First-principles data

4H-silicon carbide, Mn substitutional on Si, 4H polytype, charge -1, spin 2, on the quasi-cubic site of Si, about Cs symmetry, nucleus: C with 3 Si at 1.85 to 1.87 Å and 1 Mn at 2.01 Å, 2.01 Å from the atom with the most spin
functional: HSE06
¹³C Fermi contact term a: -18.2 MHz
¹³C anisotropic hyperfine parameter b (A∥ = a + 2b): -3.01 MHz
Voronoi spin population of the atom: -0.143 electrons
site-projected net spin of s character (PAW sphere): -0.014 electrons
atomic p spin population ρp (PAW sphere): -0.100 electrons

C (Fd-3m), interstitial H, charge 0, spin 1/2, about D3d symmetry, nucleus: C with 4 C at 1.54 to 1.56 Å, 2.53 Å from the atom with the most spin, mean of 12 alike
functional: r²SCAN on HSE06 geometries
remark: in a test radical the isotropic part was over 25% off the all-electron value
¹³C Fermi contact term a: 6.47 MHz
¹³C anisotropic hyperfine parameter b (A∥ = a + 2b): 0.82 MHz

α-quartz SiO2 (P3221), interstitial C, charge -1, spin 1/2, about C1 symmetry, nucleus: C with 1 O at 1.33 Å and 2 Si at 1.81 Å, part of the defect and with the most spin
functional: HSE06
¹³C Fermi contact term a: 39.5 MHz
¹³C anisotropic hyperfine parameter b (A∥ = a + 2b): 55.6 MHz
Voronoi spin population of the atom: 0.612 electrons
site-projected net spin of s character (PAW sphere): 0.016 electrons
atomic p spin population ρp (PAW sphere): 0.289 electrons